Computed values

CH2CCHCCH on the (111) surface of molybdenum by RPBE//rev-vdW-DF2 (remark: the same calculation in rev-vdW-DF2 missed its lab check on binding energies) => harmonic free energy of adsorption at 10 Pa (200 °C) -2.19 eV, harmonic free energy of adsorption at 10 Pa (300 °C) -1.87 eV, harmonic free energy of adsorption at 10 Pa (400 °C) -1.54 eV
CH3OH(ads) on TiSi2(021) (C49 structure, Si termination, a < c < b) by optB88-vdW//rev-vdW-DF2 (remark: the same calculation in rev-vdW-DF2 missed its lab check on binding energies) => harmonic free energy of adsorption at 10 Pa (200 °C) 0.64 eV, harmonic free energy of adsorption at 10 Pa (300 °C) 0.87 eV, harmonic free energy of adsorption at 10 Pa (400 °C) 1.09 eV
CH3N(CH3)CH2C(CH3)O on Ni-terminated δ-Ni2Si(100), indexed with b < a < c by r2SCAN+rVV10//rev-vdW-DF2 (remark: the same calculation in rev-vdW-DF2 missed its lab check on binding energies) => harmonic free energy of adsorption at 10 Pa (200 °C) -0.76 eV, harmonic free energy of adsorption at 10 Pa (300 °C) -0.44 eV, harmonic free energy of adsorption at 10 Pa (400 °C) -0.13 eV
SiBr3CH3 adsorbed on Si-terminated TiSi(210) (axes b < c < a) by rev-vdW-DF2 (remark: this method missed its lab check on binding energies) => harmonic free energy of adsorption at 10 Pa (200 °C) 0.51 eV, harmonic free energy of adsorption at 10 Pa (300 °C) 0.76 eV, harmonic free energy of adsorption at 10 Pa (400 °C) 1.01 eV
HF adsorbed on RhAl(110) exposing both Al and Rh atoms by r2SCAN+rVV10//rev-vdW-DF2 (remark: the same calculation in rev-vdW-DF2 missed its lab check on binding energies) => harmonic free energy of adsorption at 10 Pa (200 °C) 0.64 eV, harmonic free energy of adsorption at 10 Pa (300 °C) 0.82 eV, harmonic free energy of adsorption at 10 Pa (400 °C) 1.00 eV
AlF3 adsorbed on Al-terminated γ-TiAl(110) by rev-vdW-DF2 (remark: this method missed its lab check on binding energies) => harmonic free energy of adsorption at 10 Pa (200 °C) -0.92 eV, harmonic free energy of adsorption at 10 Pa (300 °C) -0.67 eV, harmonic free energy of adsorption at 10 Pa (400 °C) -0.42 eV
OCHNCO on the (111) surface of copper by r2SCAN+rVV10//rev-vdW-DF2 (remark: the same calculation in rev-vdW-DF2 missed its lab check on binding energies) => harmonic free energy of adsorption at 10 Pa (200 °C) 0.07 eV, harmonic free energy of adsorption at 10 Pa (300 °C) 0.35 eV, harmonic free energy of adsorption at 10 Pa (400 °C) 0.62 eV
CH3NH2 adsorbed on Si-terminated tetragonal MoSi2(112) by RPBE//rev-vdW-DF2 (remark: the same calculation in rev-vdW-DF2 missed its lab check on binding energies) => harmonic free energy of adsorption at 10 Pa (200 °C) 0.53 eV, harmonic free energy of adsorption at 10 Pa (300 °C) 0.78 eV, harmonic free energy of adsorption at 10 Pa (400 °C) 1.02 eV
cymene adsorbed on Ru(10-15), cymene: p-cymene by r2SCAN+rVV10//rev-vdW-DF2 (remark: the same calculation in rev-vdW-DF2 missed its lab check on binding energies) => harmonic free energy of adsorption at 10 Pa (200 °C) -1.95 eV, harmonic free energy of adsorption at 10 Pa (300 °C) -1.63 eV, harmonic free energy of adsorption at 10 Pa (400 °C) -1.32 eV
Al(CH3)2Cp adsorbed on Al/Ir-terminated IrAl(110) by r2SCAN+rVV10//rev-vdW-DF2 (remark: the same calculation in rev-vdW-DF2 missed its lab check on binding energies) => harmonic free energy of adsorption at 10 Pa (200 °C) -1.97 eV, harmonic free energy of adsorption at 10 Pa (300 °C) -1.62 eV, harmonic free energy of adsorption at 10 Pa (400 °C) -1.28 eV
SiBrCl3 adsorbed on Si-terminated ZrSi2(021) (axes c < a < b) by r2SCAN+rVV10//rev-vdW-DF2 (remark: the same calculation in rev-vdW-DF2 missed its lab check on binding energies) => harmonic free energy of adsorption at 10 Pa (200 °C) 0.84 eV, harmonic free energy of adsorption at 10 Pa (300 °C) 1.09 eV, harmonic free energy of adsorption at 10 Pa (400 °C) 1.33 eV
AlH(CH3)I adsorbed on Al-terminated Al3Ta(110) by rev-vdW-DF2 (remark: this method missed its lab check on binding energies) => harmonic free energy of adsorption at 10 Pa (200 °C) -0.75 eV, harmonic free energy of adsorption at 10 Pa (300 °C) -0.47 eV, harmonic free energy of adsorption at 10 Pa (400 °C) -0.20 eV
adsorbed SiCl3I on Si-terminated TaSi2(10-12) by rev-vdW-DF2 (remark: this method missed its lab check on binding energies) => harmonic free energy of adsorption at 10 Pa (200 °C) 0.79 eV, harmonic free energy of adsorption at 10 Pa (300 °C) 1.05 eV, harmonic free energy of adsorption at 10 Pa (400 °C) 1.30 eV
NiO on the (111) surface of nickel by rev-vdW-DF2 (remark: this method missed its lab check on binding energies) => harmonic free energy of adsorption at 10 Pa (200 °C) -2.83 eV, harmonic free energy of adsorption at 10 Pa (300 °C) -2.58 eV, harmonic free energy of adsorption at 10 Pa (400 °C) -2.32 eV
CH3CH(CH3)CH(CH3)CH3 adsorbed on Al-terminated RuAl(100) by optB88-vdW//rev-vdW-DF2 (remark: the same calculation in rev-vdW-DF2 missed its lab check on binding energies) => harmonic free energy of adsorption at 10 Pa (200 °C) 0.54 eV, harmonic free energy of adsorption at 10 Pa (300 °C) 0.77 eV, harmonic free energy of adsorption at 10 Pa (400 °C) 1.00 eV
adsorbed C2H2 on Al-terminated Al3Ti(110) by rev-vdW-DF2 (remark: this method missed its lab check on binding energies) => harmonic free energy of adsorption at 10 Pa (200 °C) -1.03 eV, harmonic free energy of adsorption at 10 Pa (300 °C) -0.78 eV, harmonic free energy of adsorption at 10 Pa (400 °C) -0.52 eV
CH2CHI adsorbed on Pt(111) by rev-vdW-DF2 (remark: this method missed its lab check on binding energies) => harmonic free energy of adsorption at 10 Pa (200 °C) -0.83 eV, harmonic free energy of adsorption at 10 Pa (300 °C) -0.55 eV, harmonic free energy of adsorption at 10 Pa (400 °C) -0.27 eV
adsorbed BH2OC(CH3)(CHC(CH3)(O)) on Rh(211) by optB88-vdW//rev-vdW-DF2 (remark: the same calculation in rev-vdW-DF2 missed its lab check on binding energies; some starts fell apart, so it may be short-lived) => harmonic free energy of adsorption at 10 Pa (200 °C) -1.14 eV, harmonic free energy of adsorption at 10 Pa (300 °C) -0.83 eV, harmonic free energy of adsorption at 10 Pa (400 °C) -0.54 eV
atomic Cl adsorbed on Si-terminated MnP-type RhSi(011) (axes b < a < c) by optB88-vdW//rev-vdW-DF2 (remark: the same calculation in rev-vdW-DF2 missed its lab check on binding energies) => harmonic free energy of adsorption at 10 Pa (200 °C) -2.66 eV, harmonic free energy of adsorption at 10 Pa (300 °C) -2.46 eV, harmonic free energy of adsorption at 10 Pa (400 °C) -2.26 eV
CH4 adsorbed on Al-terminated θ-CuAl2(001) by rev-vdW-DF2 (remark: this method missed its lab check on binding energies) => harmonic free energy of adsorption at 10 Pa (200 °C) 0.66 eV, harmonic free energy of adsorption at 10 Pa (300 °C) 0.81 eV, harmonic free energy of adsorption at 10 Pa (400 °C) 0.95 eV
adsorbed HF on Si-terminated NbSi2(10-12) by optB88-vdW//rev-vdW-DF2 (remark: the same calculation in rev-vdW-DF2 missed its lab check on binding energies) => harmonic free energy of adsorption at 10 Pa (200 °C) 0.70 eV, harmonic free energy of adsorption at 10 Pa (300 °C) 0.89 eV, harmonic free energy of adsorption at 10 Pa (400 °C) 1.07 eV
CH4 adsorbed on Ni/Si-terminated NiSi(111) by optB88-vdW//rev-vdW-DF2 (remark: the same calculation in rev-vdW-DF2 missed its lab check on binding energies) => harmonic free energy of adsorption at 10 Pa (200 °C) 0.60 eV, harmonic free energy of adsorption at 10 Pa (300 °C) 0.75 eV, harmonic free energy of adsorption at 10 Pa (400 °C) 0.90 eV
H2O adsorbed on W(110) by RPBE//rev-vdW-DF2 (remark: the same calculation in rev-vdW-DF2 missed its lab check on binding energies) => harmonic free energy of adsorption at 10 Pa (200 °C) 0.76 eV, harmonic free energy of adsorption at 10 Pa (300 °C) 0.97 eV, harmonic free energy of adsorption at 10 Pa (400 °C) 1.18 eV
AlH2(CH2CHCH2) adsorbed on Al/Ni-terminated NiAl(110) by rev-vdW-DF2 (remark: this method missed its lab check on binding energies) => harmonic free energy of adsorption at 10 Pa (200 °C) -0.76 eV, harmonic free energy of adsorption at 10 Pa (300 °C) -0.49 eV, harmonic free energy of adsorption at 10 Pa (400 °C) -0.22 eV